Crystal; Symmetry; System; Method; Remark; Result
HfO2; Pca21; vacancy of Hf, net spin 0 μB at charge 0 and 1 μB at charge -1; DD-r²SCAN; the same atoms are lower as another defect; "mass-weighted displacement ΔQ between charge states 0 and -1 6.36 amu^½ Å; largest atom displacement on changing charge state, 0/-1 1.05 Å"
InGaZnO4 (IGZO); P2/m, monoclinic; Mn_Ga, cation-ordered structure, total magnetic moment 2 μB for q = +2 and 3 μB for q = +1; HSE06; -; "mass-weighted displacement ΔQ between charge states +2 and +1 2.49 amu^½ Å; largest atom displacement on changing charge state, +2/+1 0.16 Å"
zinc-blende SiGe; F-43m; interstitial B, an ordered alloy, net spin 1 μB at charge 0 and 0 μB at charge -1, in a metastable form at charge -1; DD-r²SCAN; one charge is never the lowest (negative U); "mass-weighted displacement ΔQ between charge states 0 and -1 4.01 amu^½ Å; largest atom displacement on changing charge state, 0/-1 0.44 Å"
corundum (alumina); -; Ru_i, μ_tot(q = +3) = 1 μB, μ_tot(q = +2) = 0 μB, q = +2 in a metastable atomic configuration; HISS; -; "mass-weighted displacement ΔQ between charge states +3 and +2 1.00 amu^½ Å; largest atom displacement on changing charge state, +3/+2 0.07 Å"
diamond cubic silicon; -; Sb_Si-Va_Si complex, μ_tot(q = 0) = 1 μB, μ_tot(q = -1) = 0 μB, q = 0 in a metastable atomic configuration; r2SCAN; "the spin is unsure; may be a broken-symmetry spin state; it has rearranged away from the named sites"; "mass-weighted displacement ΔQ between charge states 0 and -1 8.39 amu^½ Å; largest atom displacement on changing charge state, 0/-1 0.68 Å"
beta-silicon nitride; -; Sb_N, N site surrounded by 3 Si atoms averaging 1.74 Å away, m_tot(q = -1) = 1 μB, m_tot(q = -2) = 0 μB, q = -2 not in its ground-state configuration; DD-r²SCAN; "it has rearranged away from the named sites; one charge is never the lowest (negative U)"; "mass-weighted displacement ΔQ between charge states -1 and -2 1.96 amu^½ Å; largest atom displacement on changing charge state, -1/-2 0.18 Å"
wurtzite gallium nitride; P63mc, hexagonal; Rh_i, μ_tot(q = 0) = 1 μB, μ_tot(q = -1) = 0 μB, q = 0 in a metastable atomic configuration; DD-r²SCAN; -; "mass-weighted displacement ΔQ between charge states 0 and -1 1.36 amu^½ Å; largest atom displacement on changing charge state, 0/-1 0.14 Å"
4H-silicon carbide; -; C_Si-H_i complex, Si_h site, net magnetic moment 0 μB at q = +1 and 1 μB at q = 0, not the lowest-energy form but a metastable one at q = +1; r2SCAN; -; "mass-weighted displacement ΔQ between charge states +1 and 0 0.57 amu^½ Å; largest atom displacement on changing charge state, +1/0 0.05 Å"
alpha-quartz silica; P3221, trigonal; Ir_i, μ_tot(q = +2) = 1 μB, μ_tot(q = +1) = 2 μB, q = +1 in a metastable atomic configuration; HSE06; -; "mass-weighted displacement ΔQ between charge states +2 and +1 6.55 amu^½ Å; largest atom displacement on changing charge state, +2/+1 0.51 Å"